| formula | space group | method | shortest distance from As to its first shell of neighbours [Å] | longest distance from As to its first shell of neighbours [Å] |
|---|---|---|---|---|
| InAl2GaAsBi3 | Pm | r²SCAN | 2.528 | 2.682 |